Simulation summary

When ilmenite-type NbLiO3(10-11) surface (space group R-3) (17.3 Å slab) is calculated with PBE, the surface energy is 0.63 J/m2.
We ran PBE on Cs2GeCS (space group P-6m2) (remark: doubtful) and found that its density of states within about 0.2 eV of the Fermi level is 0.589 states/eV per atom.
When Cs4BiNbBr4Cl8 (space group C2/m) is calculated with PBE (remark: doubtful), the mean electron mass is 4.31 m_e.
When Nb_{Hf} (site 2 of 3) in ZrHf3S7Se (space group P1) (1 of 6 replaced) is calculated with PBE+D3(BJ), the substitution energy is 2.12 eV.
When neutral Va_{Rb} in AgPdRb2F6 (space group I4/mmm) (calculated in a cell of 30 atoms) is calculated with PBEsol, the mean outward shift of the defect site's first shell of neighbours is 0.066 Å and the largest shift of a host atom is 0.119 Å.
When the (001) surface of karrooite (MgTi2O5) (space group Cmcm) (15.0 Å film) is calculated with PBEsol+U (remark: doubtful: it includes the strain energy of another functional's geometry), the surface energy is 1.54 J/m2.
We ran r2SCAN on AlAgTe2(11-20) surface (space group R-3m) (8.2 Å slab) and found that its electron affinity is 3.34 eV.
When the (100) surface of LiSr2ReO6 (space group I4/m) (11.0 Å film) is calculated with PBE (remark: doubtful: it includes the strain energy of another functional's geometry), the surface energy is 1.10 J/m2.
When wurtzite HgS(10-10) surface (14.4 Å slab) is calculated with WC, the surface energy is 0.28 J/m2.
When W2TaSi6(100) surface (space group C2/m) (15.8 Å slab) is calculated with PBEsol, the surface energy is 2.59 J/m2.
When Ga5CoTi (space group P4/mmm) is calculated with PBEsol, the density of states within about 0.4 eV of the Fermi level is 0.451 states/eV per atom.
When VTaO5(010) surface (space group P21/m) (7.5 Å slab) is calculated with PBE+U, the electron affinity is 4.57 eV.